C7Ge4Si (#156); PET-OMat-S (machine-learned potential); cell volume per atom 11.3 Å^3/atom
Ta4Au (I4/m); r2SCAN+SOC; cell volume per atom 17.8 Å^3/atom
In2GaAl2As5 (R3m), at 1 GPa; PET-OMat-S (machine-learned potential); cell volume per atom 25.5 Å^3/atom
BiInCdMg (#47); hybrid DFT (HSE06); cell volume per atom 25.7 Å^3/atom
Sc2TeSe3 (#1), -3% isotropic strain within the (010) plane; DFT (LDA); cell volume per atom 23.3 Å^3/atom
Au3TaSe4 (P-43m); PET-OMAD-S (machine-learned potential); cell volume per atom 27.6 Å^3/atom
Pt4SiP (#166); TM; cell volume per atom 15.3 Å^3/atom
AgAu (P4/nmm); AM05; cell volume per atom 16.7 Å^3/atom